PBE predicts that alpha-aluminium trifluoride [R-3c] has a ΔH_f of -3.52 eV atom⁻¹. When it is measured, the formation enthalpy is -1510.4 kJ/mol (hexagonal, 298 K).
r²SCAN gives CsRbO [Imma] a ΔH_f of -1.06 eV atom⁻¹.
r²SCAN gives MgClF [P213] a ΔH_f of -2.89 eV atom⁻¹.
r²SCAN+rVV10 gives L12 AuPd3 a ΔH_f of -0.06 eV atom⁻¹.
r²SCAN+rVV10 predicts that Th2BiON [Cmme] has a ΔH_f of -2.42 eV atom⁻¹.
r²SCAN+rVV10 predicts that PdMnTe4 [C2/m] has a ΔH_f of -0.35 eV atom⁻¹.
HSE06 gives CuLuBaSe3 [Cmcm] a ΔH_f of -1.78 eV atom⁻¹.
HSE06 gives T-lanthanum copper oxide [I4/mmm] a ΔH_f of -2.69 eV atom⁻¹.
HSE06 predicts that sodium yttrium double carbonate (NaY(CO3)2) [R-3] has a ΔH_f of -2.21 eV atom⁻¹.
r²SCAN gives Co5Li [Cmmm] a ΔH_f of 0.07 eV atom⁻¹.
r²SCAN+rVV10 gives KNaNb2O4 [R-3m] a ΔH_f of -2.43 eV atom⁻¹.
PBE predicts that digadolinium carbide (Gd2C) [P63/mmc] has a ΔH_f of 0.04 eV atom⁻¹.
r²SCAN+rVV10 predicts that TaKS3 [Cc] has a ΔH_f of -1.30 eV atom⁻¹.
r²SCAN+rVV10 gives SnCdNa2Se4 [Pc] a ΔH_f of -0.86 eV atom⁻¹.
r²SCAN gives BeLi2O2 [P3221] a ΔH_f of -2.27 eV atom⁻¹.
r²SCAN+rVV10 predicts that tetragonal Ni2BaP4 has a ΔH_f of -0.77 eV atom⁻¹.
r²SCAN predicts that HfLa3As5 [P63/mcm] (no spin) has a ΔH_f of -1.47 eV atom⁻¹.
r²SCAN+rVV10 gives TmRbS2 [R-3m] a ΔH_f of -2.18 eV atom⁻¹.
r²SCAN+U+rVV10 predicts that vanadium(II) oxide (VO) [P3m1] has a ΔH_f of -2.04 eV atom⁻¹. When VO (Fm-3m) is measured, the formation enthalpy is -100 kcal/mol (298 K).
r²SCAN+D4 gives Sb2TeSe2 [R-3m] a ΔH_f of -0.23 eV atom⁻¹.
r²SCAN+rVV10 predicts that BeO [P63/mmc] has a ΔH_f of -2.88 eV atom⁻¹. When BeO (bromellite, P63mc) is measured, the formation enthalpy is -609.4 kJ/mol (298.15 K).
r²SCAN predicts that Er2Re3Si3 [I4/m] has a ΔH_f of -0.37 eV atom⁻¹.
rev-vdW-DF2 predicts that Cu5Te2 [R-3m] has a ΔH_f of -0.01 eV atom⁻¹.
r²SCAN gives PbPt2Gd2 [P4/mbm] a ΔH_f of -1.09 eV atom⁻¹.
PBE gives NiScSi2 [Cmcm] a ΔH_f of -0.75 eV atom⁻¹.
r²SCAN gives Ni3Si [Pm-3m] (no spin) a ΔH_f of -0.44 eV atom⁻¹. In the lab, Ni3Si (Pm-3m) shows a formation enthalpy of -149 kJ/mol (298 K).
r²SCANh predicts that magnesium carbodiimide (MgCN2) [R-3m] has a ΔH_f of -0.75 eV atom⁻¹. In the lab, MgCN2 (R-3m) shows a formation enthalpy of -60.3 kcal/mol, or -0.654 eV/atom (298 K).
r²SCAN gives CsCeNi4As4 [P4/mmm] a ΔH_f of -0.64 eV atom⁻¹.
PBE predicts that Ga2Au6Mg [P-62m] has a ΔH_f of -0.21 eV atom⁻¹.
r²SCAN gives Ga3K2Te4 [C2/m] a ΔH_f of -0.75 eV atom⁻¹.
HSEsol gives silver monoiodide (AgI) [P3m1] a ΔH_f of -0.33 eV atom⁻¹. In the lab, AgI (phase not stated) shows a formation enthalpy of -62 kJ/mol (298 K).
r²SCAN+rVV10 predicts that Sc2BaSe4 [Cmcm] has a ΔH_f of -2.10 eV atom⁻¹.